First-principles data

formula; space group; case; method; result
lutetium disilicate; C2/m; at 3 gigapascals; HSE06; "maximum first-shell Lu–neighbour separation r_max 2.261 Å; ΔV/V -1.864 %"
Lu2RhCuGe4; Amm2; under uniaxial strain of -3% in the [010] direction; r2SCAN; "maximum first-shell Lu–neighbour separation r_max 3.481 Å; mean lateral strain ε_lat 0.910 %"
Lu3AlO6; Cmc2_1; ε_biax = +2.4% in the (100) plane; HSE06; "maximum first-shell Lu–neighbour separation r_max 2.558 Å; strain perpendicular to the (100) plane -1.179 %"
fergusonite LuNbO4; C2/c; +3% biaxial strain in the (001) plane; PBEsol; "maximum first-shell Lu–neighbour separation r_max 2.379 Å; strain perpendicular to the (001) plane -3.328 %"
Sr2LuBiO6; C2/m; ε_biax = -1.6% in the (010) plane; HSE06; "maximum first-shell Lu–neighbour separation r_max 2.187 Å; strain perpendicular to the (010) plane 1.133 %"